DFT results

* rhombohedral BTO: rigid-ion Morse (force field) (remark: doubtful) speed of sound (longitudinal, polycrystalline) 6.811 km s⁻¹, S-wave velocity of the polycrystalline material 3.818 km s⁻¹, Debye temperature from elastic constants 540.5 K [experiment: BaTiO3 (P4mm): longitudinal speed of sound = 5.3 km/s (piezoelectric transducer material), transverse speed of sound = 3.16 km/s (298 K, poled ceramic, constant D)]